{"compound": "Sn2Sb2STe4", "space_group": "P-3m1, #164", "method": "PBE0", "calculated direct gap E_g,dir [eV]": 0.979}